Calculated properties

Q: What does PET-OMat-S (machine-learned potential) give for MgMnTeO6 in No. 149 (at 6 GPa) (remark: not the ground state)?
A: The V/N is 10.7 Å^3/atom.

Q: What does rev-vdW-DF2 give for SnPt3S8 in No. 12 (+1.2% biaxial strain in the (100) plane)?
A: The reciprocal of the direction-averaged inverse hole effective mass is 0.644 m_e, the strain energy is 3.063 meV per atom and the mean biaxial stress (tension positive) is 2.098 GPa.

Q: What does r2SCAN give for WFePt6 in No. 123?
A: The density of states N(E) averaged over approximately EF ± 0.4 eV is 0.743 states/eV per atom and the maximum local spin moment is 3.474 Bohr magnetons.

Task: estimate the PBEsol result for Eu2H3I in P-3m1.
Answer: heat of formation -0.99 eV/atom

Q: What does HSE06 give for KYbBr3 in No. 221 (+1.5% biaxial strain in the (111) plane) (remark: doubtful: two programs disagree under PBEsol)?
A: The strain energy is 1.482 meV per atom.

Task: estimate the AM05 result for NaGaHfTe4 in No. 8.
Answer: density of states N(E) averaged over approximately EF ± 0.2 eV 0.152 states/eV per atom

Q: What does PET-OMat-S (machine-learned potential) give for Ir8Ni in No. 139 (remark: without LO-TO splitting)?
A: The highest phonon wavenumber at q = 0 (without LO–TO splitting) is 194 1/cm.

Task: estimate the sX-LDA result for Sn2C in No. 225.
Answer: calculated band gap Eg 0.00 eV

Q: What does r2SCAN give for Nb3MoCo2Cu2 in No. 99?
A: The heat of formation is 0.18 eV/atom.

Q: What does PET-OMat-S (machine-learned potential) give for A-site-ordered perovskite YV4Cu3O12?
A: The compression modulus is 204 GPa.

Task: estimate the MS1 result for Pd6BiAs in R-3m.
Answer: density of states N(E) averaged over approximately EF ± 0.2 eV 0.618 states/eV per atom

Q: What does r2SCAN give for Pb2GeTe3 in No. 71?
A: The V/N is 32.1 Å^3/atom.

Q: What does HSE06 give for Sc2FeGaC in No. 123?
A: The density of states N(E) averaged over approximately EF ± 0.2 eV is 0.474 states/eV per atom.

Q: What does r2SCAN give for Ge2Sn3ZnO6 in No. 99?
A: The electron effective mass m* is 0.39 m_e.

Task: estimate the WC result for LaBiCu2O4 in No. 164.
Answer: heat of formation -1.57 eV/atom

Q: What does r2SCAN+D3(BJ) give for HfSn4S4Se6 in No. 156 (-1% biaxial strain in the (0001) plane)?
A: The optical absorption threshold at 10 per micron is 2.198 eV, the optical reflectance for 589 nm light is 32.06 %, the real refractive index (589 nm) is 3.570, the extinction coefficient at 589 nm is 0.365, the real refractive index (193 nm) is 2.248 and the extinction coefficient at 193 nm is 2.578.